Compound	Case	Theory	Remark	Initial-state ΔBE(In 1s) vs. the In mean in the defect-free film [eV]	Initial-state ΔBE(In 1s) vs. the same atom without the defect [eV]
low-density non-crystalline InGaZnO$_4$ (mass density 5.24 g/cm³)	In atom (bonded to 6 O; 3.74 Å from the defect) at interstitial H (charge -1; as H on metal; nearest metals Ga at 1.6 Å, Zn at 1.8 Å, Ga at 3.0 Å, Zn at 3.2 Å and Ga at 3.3 Å)	r²SCAN	not checked against measurements; a learned potential made the glass; usually not the lowest form at this charge; without the cell's charged background, about 0.2 eV higher per unit of positive charge; with the core hole its sign may differ	0.09	0.07